DFT results

We ran GFN1-xTB (tight binding) on w-BN [P63mc] (+0.75% biaxial strain in the (0001) plane) and found that its lowest zone-center optical phonon frequency (negative if imaginary) is 454.2 cm⁻¹.
When CdSO4 [I-4] is calculated with DFT (PBEsol), the lowest zone-center optical phonon frequency (negative if imaginary) is 69.65 cm⁻¹, the average high-frequency dielectric constant is 2.399, the orientationally averaged refractive index in the long-wavelength limit is 1.549 and the birefringence Δn (ne − no) is 0.010.
When CaF2-type NiSi2 is calculated with PET-OMat-S (machine-learned potential), the lowest zone-center optical phonon frequency (negative if imaginary) is 293.1 cm⁻¹.
We ran GFN1-xTB (tight binding) on AlGa3P3N [#160] and found that its lowest zone-center optical phonon frequency (negative if imaginary) is 90.16 cm⁻¹.
We ran DFT (PBE) on TiW [#221] (+2.4% strain applied along the [111] axis) and found that its lowest zone-center optical phonon frequency (negative if imaginary) is 231.4 cm⁻¹.
We ran SevenNet-l3i5 (machine-learned potential) on In4P2AsN [#160] and found that its lowest zone-center optical phonon frequency (negative if imaginary) is 43.10 cm⁻¹.
When rock-salt InN (+2.4% (001) biaxial strain, out-of-plane dimension fixed) is calculated with GFN1-xTB (tight binding), the lowest zone-center optical phonon frequency (negative if imaginary) is 208.4 cm⁻¹.
When FeAl [#221] (+2.4% biaxial strain parallel to (001)) is calculated with r2SCAN meta-GGA (remark: doubtful), the lowest zone-center optical phonon frequency (negative if imaginary) is 332.6 cm⁻¹.